{"compound": "a-InGaZnO (In:Ga:Zn = 5:1:6)", "system": "In atom (neighbours O at 2.10, 2.13, 2.17, 2.20 and 2.22 Å; nearest metal Zn at 2.99 Å; 2.16 Å from the defect) at an O vacancy with one H 2.7 Å away (charge 0; as H on metal; the missing O was bonded to 1 In and 3 Zn; the metals nearest to the vacant site are Zn at 1.9 Å, Zn at 2.0 Å, In at 2.2 Å, Zn at 2.2 Å and Zn at 3.1 Å)", "method": "r2SCAN", "remark": "not checked against measurements; a learned potential made the glass; it may ionize in a larger cell; this method's Ga and In couplings were 30 to 70% too small in two measured radicals; the isotropic part lacks core polarization; this form is never the stable one in HSE06", "isotropic part of the ¹¹⁵In hyperfine tensor [MHz]": 161, "smallest-magnitude eigenvalue of the In-115 hyperfine matrix [MHz]": 155, "¹¹⁵In hyperfine interaction along the principal axis of second-strongest coupling [MHz]": 157, "¹¹⁵In A-tensor principal value (largest by absolute value) [MHz]": 171}
{"compound": "gaseous Ir(CH2CHCH2)(C2H5)I(CO)3", "method": "ωB97X-D3(BJ)", "permanent electric dipole moment (μ) [D]": 3.75}
{"compound": "melt-quenched amorphous InGaZnO₄ (quench rate 270 K/ps)", "system": "O atom (bonded to 1 In, 1 Ga and 1 Zn; to 1 In, 1 Ga and 2 Zn without the defect; 3.47 Å from the defect) at an O vacancy with one H 4.0 Å away (charge +1; as H on metal; the missing O was bonded to 1 In and 2 Zn; the metals nearest to the vacant site are Zn at 1.8 Å, In at 2.2 Å, Zn at 2.3 Å, In at 2.8 Å and Ga at 3.1 Å)", "method": "r2SCAN", "remark": "such values missed their lab check; a learned potential made the glass; includes a lasting rearrangement of the glass", "¹⁷O quadrupole coupling C_Q (eQV_zz/h) [MHz]": 3.93, "EFG asymmetry parameter η": 0.66}
{"compound": "In2O3 (Ia-3) with I on 2.08% of the O sites (9.5×10²⁰ cm⁻³)", "system": "periodic array of neutral dopants, at the undoped r2SCAN lattice, no spin-orbit coupling", "method": "LAK on r2SCAN geometries", "remark": "not checked against measurements", "calculated mean energy of the lowest impurity band in the gap above the valence band edge [eV]": 0.15, "calculated low-energy edge of the first impurity band in the forbidden gap, referenced to the valence band edge [eV]": 0.10, "calculated lowest gap impurity band, upper edge above the VBM [eV]": 0.18, "lowest in-gap IB filling [%]": 100, "share on I of the lowest impurity band in the gap [%]": 20, "percentage of the lowest in-gap impurity band on the neighbors of I [%]": 4}
{"compound": "MoP", "space_group": "P-6m2", "system": "free-standing 3.02 nm thick (0001) film, 19-atomic-layer slab, Mo termination on both surfaces, ordered F overlayer adsorbed on the upper one at a coverage of 5.5 atoms/nm², 300 K, current ∥ [11-20], atomic-sphere projection", "method": "r2SCAN", "fraction of the ballistic conductance carried by layer 18 from the top (P) [%]": 0.3, "fraction of the ballistic conductance carried by layer 19 from the top (Mo) [%]": 10.7}
{"compound": "clean Ni(111)", "system": "ordered monolayer of the carboxylic acid C13H23F3O2 (R-COOH → RCOO* + ½ H2, R = 12,12,12-trifluorododecyl), molecular coverage 3.85 nm⁻², 1 per periodic cell", "method": "rev-vdW-DF2", "remark": "this kind of calculation missed its lab check; such changes were mostly too negative", "overlayer-induced change in work function ΔW [eV]": -0.56}
{"compound": "an extra Ta atom in amorphous Al2O3", "system": "charge +3, Fermi level at mid-gap, mean over cells' lowest sites", "method": "DD-PBE0 on r2SCAN geometries", "remark": "not checked against measurements; a learned potential made the glass", "dissolution energy with respect to a free Ta atom [eV]": -7.56}
{"compound": "the aqueous equilibrium [Y(C3H2O4)(H2O)5]⁺ ⇌ [Y(C3H2O4)(OH)(H2O)4] + H⁺", "system": "ligand, in any protonation state: malonate", "method": "ωB97M-V/SMD//B3LYP-D4 with no outer waters and a literature proton hydration energy", "remark": "this method missed its lab check; the method's mean absolute error on like measurements is 4.1 log units", "acid dissociation constant (pKa) at 25 °C": 8.5, "standard Gibbs free energy of reaction at 25 °C [kJ/mol]": 48.4}